Sn2SiGeO8 (space group Imm2)
functional: PBE+D3(BJ)
remark: doubtful: the cell and its end members may not have kept one structure
energy of mixing from SnGeO4 and SnSiO4 in the I41md structure: 3.327 meV/atom